Simulation summary

According to r2SCAN meta-GGA, Al$_{3}$Y$_{4}$Sr$_{4}$Ba$_{4}$SiO$_{17}$N$_{2}$F in Cm has a volume of 14.1 A^3/atom. According to the study of a defect (r2SCAN, along one configuration coordinate), P on S's site in AgMgAsS3 in P213 has an acceptor emission bandwidth at RT of 0.35 eV and a Huang-Rhys factor of the defect of 20.6. At the HSEsol level, Sr2SnO in Cmcm shows an E$_{form}$ of -1.76 eV atom⁻¹. According to HSE06 hybrid DFT, ordered Sn$_{0.75}$Ge$_{0.25}$O$_{2}$ in P2$_{1}$/c has a calculated smallest direct band-gap energy E$_{g}$,dir of 2.90 eV and a bandgap calculated with spin–orbit coupling (SOC) of 2.91 eV. According to r2SCAN+rVV10, NbMnO$_{5}$ in P4/n has a bulk modulus B of 56 GPa. At the r2SCAN meta-GGA level, PdBa in P6$_{3}$/mmc shows a volume of 31.1 A^3/atom. According to r2SCAN meta-GGA, the (0001) surface of Ba6Ta5O18 in R-3m has a r2SCAN molecular adsorption energy of H$_{2}$ of -0.10 eV. According to r2SCAN meta-GGA, V$_{16}$Zn$_{6}$GdNaO$_{48}$ in C2 (remark: the magnetic order is undecided) has a maximum on-site magnetic moment of 6.83 Bohr magnetons, a saturation magnetic polarisation J$_{s}$ of 0.10 T and a magnetic energy difference ΔE = E$_{other}$ − E$_{FM}$ (lowest-energy other order) of 0.0 meV per magnetic atom. According to r2SCAN meta-GGA, Pd$_{2}$MnLi(221) in Fm$\bar{3}$m has a workfunction of 3.82 eV. According to HSE06 hybrid DFT, BaSrCaTeO6 in R3 has a calculated electronic band gap of 5.36 eV. At the r2SCAN meta-GGA level, Bi$_{4}$RhNi(110) in P2/m (nonmagnetic calculation) shows a workfunction of 4.38 eV. According to r2SCAN meta-GGA, RhInSc$_{6}$Bi$_{8}$Sr$_{16}$O$_{48}$(111) in P$\bar{1}$ (remark: may be polar) has a specific surface energy of 1.24 J/m2. At the r2SCAN+rVV10 level, N$_{2}$S$_{4}$O$_{2}$ in P$\bar{1}$ shows a shear modulus of 7 GPa and an elastic modulus (E) of 18 GPa. According to r2SCAN meta-GGA, the (11-1) surface of Tm5Ru2 in C2/c has a workfunction of 3.13 eV. At the r2SCAN meta-GGA level, Ir$_{2}$GaO$_{6}$ in P321 shows a bulk modulus B of 255 GPa. At the r2SCAN meta-GGA level, V$_{8}$TaSn$_{2}$GdO$_{28}$ in P2$_{1}$/c shows a bulk modulus B of 36 GPa.